HSE06 on r²SCAN geometries run on amorphous multicomponent oxide with In, Ga and Zn cations in a mole ratio of 1:4:1, Ga atom (bonded to 5 O; 3.49 Å from the defect) at an O vacancy holding two H (charge 0; as two H on metals; the missing O was bonded to 3 Ga and 1 Zn; nearest metals Ga at 1.7 Å, Ga at 2.0 Å, Ga at 2.4 Å, Zn at 2.7 Å and Ga at 3.5 Å) (remark: such values missed their lab check; a learned potential made the glass) finished: quadrupole coupling C_Q of ⁷¹Ga = 16.6 MHz
HSE06 on r²SCAN geometries run on amorphous gallium zinc oxide with an atomic Ga:Zn ratio of 2:1, Ga atom (with a share of the trapped electrons; neighbours O at 1.83, 1.86 and 1.91 Å; nearest metal Ga at 2.63 Å; 1.59 Å from the defect) at an O vacancy (charge 0; the missing O was bonded to 3 Ga; nearest metals Ga at 1.4 Å, Ga at 1.6 Å, Ga at 2.0 Å, Zn at 3.4 Å and Ga at 3.5 Å) (remark: such values missed their lab check; a learned potential made the glass) finished: quadrupole coupling C_Q of ⁷¹Ga = 14.8 MHz, field-gradient asymmetry η = 0.35
HSE06 on r²SCAN geometries run on amorphous Ga2O3, Ga atom (bonded to 5 O; 3.37 Å from the defect) at an O vacancy (charge +2; the missing O was bonded to 2 Ga; nearest metals Ga at 2.5 Å, Ga at 2.9 Å, Ga at 3.2 Å, Ga at 3.4 Å and Ga at 3.6 Å) (remark: such values missed their lab check; a learned potential made the glass; includes a lasting rearrangement of the glass) finished: quadrupole coupling C_Q of ⁷¹Ga = -21.6 MHz
r²SCAN with semicore states run on amorphous indium gallium oxide with an atomic In:Ga ratio of 1:5, Ga atom (bonded to 4 O at 1.80 to 1.85 Å), melt-quench model no. 8, without defects (remark: such values missed their lab check; a learned potential made the glass) finished: quadrupole coupling C_Q of ⁷¹Ga = -11.6 MHz
LAK on r²SCAN geometries run on amorphous gallium zinc oxide with an atomic Ga:Zn ratio of 5:1, Ga atom (bonded to 4 O; 3.75 Å from the defect) at an O vacancy (charge 0; the missing O was bonded to 3 Ga; nearest metals Ga at 1.6 Å, Ga at 1.6 Å, Ga at 2.9 Å, Zn at 3.7 Å and Ga at 3.7 Å) (remark: such values missed their lab check; a learned potential made the glass) finished: quadrupole coupling C_Q of ⁷¹Ga = 19.5 MHz
HSE06 on r²SCAN geometries run on amorphous gallium zinc oxide with an atomic Ga:Zn ratio of 1:1, Ga atom (with a share of the trapped electrons; neighbours O at 1.89, 1.92 and 1.96 Å; nearest metal Ga at 2.63 Å; 1.49 Å from the defect) at an O vacancy (charge 0; the missing O was bonded to 2 Ga and 1 Zn; nearest metals Ga at 1.5 Å, Ga at 1.6 Å, Zn at 2.3 Å, Zn at 3.3 Å and Ga at 3.6 Å) (remark: such values missed their lab check; a learned potential made the glass) finished: quadrupole coupling C_Q of ⁷¹Ga = -21.9 MHz, field-gradient asymmetry η = 0.63
r2SCAN run on amorphous indium gallium oxide with an atomic In:Ga ratio of 1:2, Ga atom (bonded to 4 O; 2.76 Å from the defect) at interstitial H (charge -1; as a hydroxyl; nearest metals Ga at 2.4 Å, Ga at 2.5 Å, Ga at 2.8 Å, In at 2.9 Å and In at 3.2 Å) (remark: such values missed their lab check; a learned potential made the glass; metals trap two of the electrons, and in HSE06 such forms are almost never as stable as charge +1; includes a lasting rearrangement of the glass) finished: quadrupole coupling C_Q of ⁷¹Ga = 19.4 MHz, field-gradient asymmetry η = 0.49
r2SCAN run on amorphous In-Ga-Zn oxide (In:Ga:Zn = 2:3:1), Ga atom (bonded to 5 O; 3.31 Å from the defect) at interstitial H (charge +1; as a hydroxyl; nearest metals Ga at 2.3 Å, Ga at 2.5 Å, Ga at 2.5 Å, Ga at 2.9 Å and Zn at 3.0 Å) (remark: such values missed their lab check; a learned potential made the glass; includes a lasting rearrangement of the glass) finished: quadrupole coupling C_Q of ⁷¹Ga = -14.5 MHz, field-gradient asymmetry η = 0.69